First-principles data

When TiP₂O₆F₂ (No. 164) (under biaxial strain of +1.5% in the (0001) plane) is calculated with r2SCAN+D3(BJ), the E_strained − E_unstrained is 4.507 meV per atom and the avg. in-plane stress (+ = tension) is 3.796 GPa.